Simulation summary

We ran r²SCAN on an O atom (bonded to 2 In and 2 Zn at 1.95 to 2.21 Å) in amorphous InGaZnO4 of low density (5.24 g/cm³) (defect-free, quenched sample 4) (remark: such values missed their lab check; a learned potential made the glass) and found that its oxygen-17 quadrupolar coupling C_Q is -2.12 MHz and its asymmetry parameter η of the electric field gradient tensor is 0.27.